r²SCAN with semicore states run on a-In–Ga–Zn–O with cation ratio In:Ga:Zn = 2:3:1, Ga atom (bonded to 4 O at 1.82 to 1.89 Å) (the lower in coupling of 2 such), quenched structure 7, no defects (remark: such values missed their lab check; a learned potential made the glass) finished: gallium-71 quadrupolar coupling C_Q = 16.5 MHz
optB86b-vdW on r²SCAN geometries run on tetragonal N3Nb4 [I4/mmm], dissolved Zr, chemical potentials bounded by the elemental phases or spontaneous vacancy formation, competing compounds not considered (remark: the same calculation in r2SCAN missed its lab check) finished: equilibrium activation energy for diffusion by the Nb vacancy mechanism, relative to its most stable site (Nb-rich limit) = 5.85 eV, Q (V_Nb mechanism, equilibrium, N-rich, from the most stable site) = 3.84 eV